First-principles data

r2SCAN meta-GGA gives the (11-20) surface of NaBiF4 (R-3m) (4.0 Å film) an E_surf of 0.29 J/m^2. DFT-LDA predicts that the (110) facet of TiNiGe₂ (Pmn2₁) (9.8 Å film) (remark: doubtful: it includes the strain energy of another functional's geometry) has an E_surf of 1.04 J/m^2.